First-principles data

LAK ΔSCF on r2SCAN geometries predicts that an O atom (of a hydroxyl; neighbours Ga at 1.87 Å (which has 4 O), Ga at 2.22 Å (5 O); H at 0.969 Å; 0.97 Å from the defect) at interstitial H (charge +1; as a hydroxyl; nearest metals Ga at 2.4 Å, Ga at 2.7 Å, Ga at 3.1 Å, Ga at 3.3 Å and Ga at 3.3 Å) in amorphous Ga2O3 (a-Ga2O3) (remark: a learned potential made the glass; without the cell's charged background, about 0.2 eV higher per unit of positive charge) has a core-level O 1s binding-energy shift (relative to its element's mean in the defect-free film) of 1.61 eV.

PBEsol ΔSCF on r2SCAN geometries predicts that O on N's site next to Sc on Ga's site in wurtzite GaN (P63mc) (charge +1, atom: O with 3 Ga at 2.01 to 2.03 Å and 1 Sc at 2.08 Å, part of the defect) (remark: such values missed their lab check) has a core-level O 1s binding-energy shift (relative to O on N's site at charge +1) of -0.09 eV.

r2SCAN ΔSCF on HSE06 geometries gives an O atom (bonded to 1 Al at 1.87 Å, 1 Zn at 1.93 Å and 1 In at 2.11 Å; 2.1 Å from the defect's centre; 0.6 Å into the amorphous In3GaZn2O8 from the interface) at an In vacancy with added H (charge +1; spin moment 1 μB; 1.6 Å into the amorphous In3GaZn2O8 from the interface) in a stack of amorphous Al2O3 on an amorphous In3GaZn2O8 substrate (remark: atoms' shifts narrowly missed their lab check; one small model of the interface; the mean of any spin-split line; the passivant doesn't stay bonded at the defect) a core-level O 1s binding-energy shift (relative to the mean line inside the amorphous In3GaZn2O8 without the defect) of -0.61 eV.

HSE06 ΔSCF on r2SCAN geometries predicts that an O atom (neighbours Ga at 1.81 Å (which has 4 O), Ga at 1.86 Å (4 O), Ga at 1.93 Å (5 O)) in amorphous In-Ga mixed oxide with a molar In-to-Ga ratio of 1:5 (quenched sample no. 5, free of defects) (remark: not checked against measurements; a learned potential made the glass) has a core-level O 1s binding-energy shift (relative to its element's mean in the defect-free film) of 0.02 eV.

HSE06 ΔSCF on r2SCAN geometries gives an O atom (neighbours Ga at 1.92 Å (which has 4 O), Ga at 1.99 Å (5 O), In at 2.29 Å (5 O), In at 2.49 Å (5 O); 2.53 Å from the defect) at an O vacancy (charge +2; the missing O was bonded to 2 In and 2 Ga; nearest metals Ga at 2.1 Å, In at 2.3 Å, Ga at 2.4 Å, In at 2.7 Å and Ga at 3.3 Å) in amorphous In-Ga-Zn oxide (In:Ga:Zn = 2:3:1) (remark: not checked against measurements; a learned potential made the glass; without the cell's charged background, about 0.2 eV higher per unit of positive charge) a core-level O 1s binding-energy shift (relative to its element's mean in the defect-free film) of 0.74 eV.

HSE06 ΔSCF predicts that an O atom (bonded to 1 Ga at 1.80 Å, 1 In at 2.07 Å and 1 Zn at 2.16 Å; 4.2 Å from the defect's centre; 5.0 Å into the amorphous InGaZnO4 from the interface) at C on O's site with added H (charge +7; 2.8 Å into the amorphous InGaZnO4 from the interface) in a stack of amorphous Al2O3 on amorphous InGaZnO4 (remark: atoms' shifts narrowly missed their lab check; one small model of the interface; includes a wider rearrangement of the stack; an unsure alignment; atoms move off their sites) has a core-level O 1s binding-energy shift (relative to the mean line inside the amorphous InGaZnO4 without the defect) of 0.71 eV.

HSE06 ΔSCF gives an O atom (bonded to 3 In at 2.02 to 2.05 Å; 3.1 Å from the defect's centre; 3.0 Å into the amorphous In2O3 from the interface) at an In vacancy with added 3 H (charge +2; 3.5 Å into the amorphous In2O3 from the interface) in a stack of amorphous HfO2 on an amorphous In2O3 substrate (remark: atoms' shifts narrowly missed their lab check; one small model of the interface; includes a wider rearrangement of the stack) a core-level O 1s binding-energy shift (relative to the mean line inside the amorphous In2O3 without the defect) of -0.45 eV.

HSE06 ΔSCF on r2SCAN geometries gives the gallium-vacancy pair (Ga_Mg–Vac_Mg) in magnesium oxide (charge -1, atom: O with 1 Ga at 1.96 Å and 4 Mg at 2.00 to 2.15 Å, 2.0 Å from the defect) (remark: such values missed their lab check) a core-level O 1s binding-energy shift (relative to the perfect crystal) of -0.48 eV.